Simulation summary

Ru(tmm) adsorbed on Ru(10-15), tmm: trimethylenemethane
functional: rev-vdW-DF2
shortest bond from adsorbate Ru to surface Ru: 2.45 Å
shortest bond from adsorbate C to surface Ru: 2.19 Å
longest C-C bond length within the adsorbate: 1.48 Å
Ru-C bond length within the adsorbate: 2.11 Å

amorphous InGaZnO_x (In/Ga/Zn molar ratio 1/2/1), O atom (bonded to 2 Ga and 1 Zn; 3.01 Å from the defect) at interstitial H (charge -1; as a hydroxyl; nearest metals Ga at 2.5 Å, Ga at 2.6 Å, Ga at 2.6 Å, Ga at 2.6 Å and In at 2.6 Å)
functional: HSE06 on r2SCAN geometries
remark: such values missed their lab check; a learned potential made the glass; metals trap two of the electrons, and in HSE06 such forms are almost never as stable as charge +1
quadrupole coupling C_Q of ¹⁷O: 4.68 MHz

a-SiO2 slab with 4.1 surface OH per nm², reaction nPrCOOH → C4H7O2* + H* (by O-H scission, opening one of the surface's Si-O bonds; nPrCOOH = butanoic acid), 1.45 nm² cell, gas at 10 Pa
functional: transition-state theory on optB88-vdW//r2SCAN+rVV10
remark: r2SCAN+rVV10 missed its lab check on sticking probabilities; one patch of a glass that a learned potential made; the product can fall back, so it assumes a further step that takes 1 s; the slab has a lower form; with estimated vibrations
log10 of the net rate per site in s⁻¹, ignoring competing reactions (150 °C): -7.2
log10 of the net rate per site in s⁻¹, ignoring competing reactions (250 °C): -6.8
log10 of the net rate per site in s⁻¹, ignoring competing reactions (350 °C): -8.1
log10 of the net rate per site in s⁻¹, ignoring competing reactions (450 °C): -9.0

corundum-type Ga2O3, Zr substituting for Ga, charge +1, no free-carrier scattering, averaged over directions
functional: HSE06 (partly with r2SCAN force constants) + T-matrix and Boltzmann transport
remark: the same calculation in r2SCAN missed its lab check on dopants that give free carriers; the defect's scattering is probably a little low
lattice thermal conductivity at 300 K (1e17 defects/cm³): 14.7 W/(m K)
lattice thermal conductivity at 300 K (1e18 defects/cm³): 14.7 W/(m K)
lattice thermal conductivity at 300 K (1e19 defects/cm³): 14.6 W/(m K)
lattice thermal conductivity at 300 K (1e20 defects/cm³): 13.8 W/(m K)
lattice thermal conductivity at 300 K (1e21 defects/cm³): 10.2 W/(m K)

wurtzite AlN with 33.3% Sc on the cation sublattice, (0001) film at +3% biaxial strain, one quasi-random Al32Sc16N48 cell, single domain
functional: r2SCAN+rVV10
clamped-ion elastic constant C33: 328 GPa

amorphous form of InGaZnO4, O atom (bonded to 3 In and 1 Zn at 1.87 to 2.60 Å), defect-free, quenched sample 2
functional: r²SCAN
remark: such values missed their lab check; a learned potential made the glass; the sign means little, as η is near 1
quadrupole coupling C_Q of ¹⁷O: 1.29 MHz
field-gradient asymmetry η: 0.97

fcc Ir(100) with 7.6 F atoms per nm², deposited at random and annealed, mean of 2 samples, 118 Å² surface cell
functional: PBEsol + Boltzmann transport
remark: the same calculation in r2SCAN missed its lab check
diffuseness 1 - p of electron scattering (share of drift momentum lost, 0 if specular): 0.802
added resistivity times thickness per surface of a thick film: 5.89 μΩ cm nm

gaseous trifluoroacetic acid (CF3COOH), O atom (bonded to C), isolated molecule
functional: r2SCAN on r2SCAN+rVV10 geometries
Bader charge of O (ground state): -1.14 e
Bader charge of O (with the core hole, counting its charge): -0.62 e

cubic AlSb [F-43m, no. 216], substitutional As on the Al site at the (111) intrinsic stacking fault, charge 0
functional: r2SCAN (VASP)
relaxation volume (far from the fault): 7.9 Å³

AlN(10-10), with one NH2 on each top Al and one H on each top N, reaction N-H* + AlMe2(OiPr) → N-AlMe(OiPr)* + CH4 (first ligand exchange), 0.93 nm² cell
functional: ωB97M-V//r2SCAN+rVV10
remark: not checked against measurements
adsorption energy before reaction (negative if bound): -1.78 eV
reaction energy (from the separated reactants to the separated products, at the best site found): -2.99 eV

gaseous WOBr2⁺, doublet, cation of: dibromooxotungsten
functional: ωB97X-D3(BJ)
zero-point energy: 0.137 eV

a-Al2O3 slab with 7.2 surface OH per nm², reaction OH* + OctPO3H2 → C8H18O3P* + H2O (OctPO3H2 = octylphosphonic acid), 2.22 nm² cell, gas at 10 Pa
functional: transition-state theory on rev-vdW-DF2//r2SCAN+rVV10
remark: this method missed its lab check on sticking probabilities; includes a surface proton's move; no saddle was found; one patch of a glass that a learned potential made; other bonds change too; the path is probably at a poor site; the slab has a lower form; with estimated vibrations
log10 of the net rate per site in s⁻¹, ignoring competing reactions (150 °C): -2.2
log10 of the net rate per site in s⁻¹, ignoring competing reactions (250 °C): 1.2
log10 of the net rate per site in s⁻¹, ignoring competing reactions (350 °C): 3.2
log10 of the net rate per site in s⁻¹, ignoring competing reactions (450 °C): 3.9